Calculated properties

## ZnSnTe3 (R3m), (11-20) surface, 8.4 Å film
MACE-MPA-0 (machine-learned potential) results
γ_surf: 0.01 J/m^2

## hcp Rh (P63/mmc), (0001) surface, 6.5 Å film
LDA results
remark: doubtful: it includes the strain energy of another functional's geometry
γ_surf: 2.64 J/m^2

## calcium subnitride (Ca2N) (R-3m, rhombohedral), (11-20) slab, slab thickness = 3.6 Å
GGA-PBEsol results
γ_surf: 0.68 J/m^2

## (11-20) SrAlSi surface (P-6m2, hexagonal), slab thickness = 8.5 Å
MACE-MPA-0 (machine-learned potential) results
γ_surf: 0.89 J/m^2

## ZnTe (F-43m), (110) surface, 6.4 Å film
GGA-PBE results
γ_surf: 0.26 J/m^2
observed: surface energy 0.56 J/m² ((110) face, fracture energy, fracture experiments)

## (11-20) ordered Mg0.5Zn0.5O surface (R-3m, rhombohedral), slab thickness = 6.0 Å
MACE-MPA-0+D3(BJ) (machine-learned potential) results
γ_surf: 2.14 J/m^2

## (110) CsCl-type cobalt monoaluminide surface, slab thickness = 6.0 Å
LDA results
remark: doubtful: it includes the strain energy of another functional's geometry
γ_surf: 2.58 J/m^2

## (100) HfSnO4 surface (Cmmm, orthorhombic), slab thickness = 6.8 Å
MS2 results
remark: doubtful: it includes the strain energy of another functional's geometry
γ_surf: 0.98 J/m^2

## (010) ordered Sc0.6In0.4N surface (Immm, orthorhombic), slab thickness = 4.6 Å
GGA-PBEsol results
γ_surf: 1.04 J/m^2

## (10-10) VMoAs2 surface (P-3m1, trigonal), slab thickness = 8.6 Å
LDA results
remark: doubtful: it includes the strain energy of another functional's geometry
γ_surf: 1.70 J/m^2

## altaite (lead monotelluride), (001) slab, slab thickness = 19.3 Å
GGA-PBEsol results
γ_surf: 0.23 J/m^2

## (100) Fe2Ni3 surface (C2/m, monoclinic), slab thickness = 3.5 Å
LDA results
γ_surf: 2.89 J/m^2

## (001) B1 indium mononitride surface, slab thickness = 9.3 Å
r²SCAN results
remark: doubtful: it includes the strain energy of another functional's geometry
γ_surf: 0.98 J/m^2

## Mo (Im-3m), (111) surface, 7.2 Å film
MEAM (force field) results
γ_surf: 3.00 J/m^2
observed: Mo (Im-3m): mean surface energy 1.96 J/m² (solid-vapor, at the melting point)

## Sc2TiSiO7 (Cm), (010) surface, 4.3 Å film
GGA-PBE results
remark: doubtful: it includes the strain energy of another functional's geometry
γ_surf: 1.30 J/m^2

## (110) Fe2CoMn surface (P4/mmm, tetragonal), slab thickness = 5.9 Å
GGA-PBEsol results
γ_surf: 2.98 J/m^2

## LaCu2 (P6/mmm), (11-20) surface, 10.7 Å film
GGA-PBE results
remark: doubtful: it includes the strain energy of another functional's geometry
γ_surf: 1.13 J/m^2

## (010) TaNbAsP surface (Imm2, orthorhombic), slab thickness = 5.1 Å
PET-OMat-S (machine-learned potential) results
γ_surf: 2.41 J/m^2

## (110) MgPb surface (P4/mmm, tetragonal), slab thickness = 7.8 Å
GGA-PBEsol results
remark: doubtful: it includes the strain energy of another functional's geometry
γ_surf: 0.53 J/m^2

## (11-20) WC-type molybdenum mononitride surface, slab thickness = 8.6 Å
SevenNet-l3i5 (machine-learned potential) results
γ_surf: 1.63 J/m^2

## lithium hexafluorohafnate (Li2HfF6) (P-31m, trigonal), (11-20) slab, slab thickness = 10.1 Å
WC results
remark: doubtful: it includes the strain energy of another functional's geometry
γ_surf: 1.06 J/m^2

## (001) Ru2GaBi surface (P21, monoclinic), slab thickness = 15.2 Å
PET-OMat-S (machine-learned potential) results
γ_surf: 0.67 J/m^2

## (110) B11 ZrAg surface, slab thickness = 7.3 Å
rev-vdW-DF2 results
remark: doubtful: it includes the strain energy of another functional's geometry
γ_surf: 1.70 J/m^2

## (11-20) MoTiC2 surface (P-6m2, hexagonal), slab thickness = 7.1 Å
RPBE results
remark: doubtful: it includes the strain energy of another functional's geometry
γ_surf: 2.00 J/m^2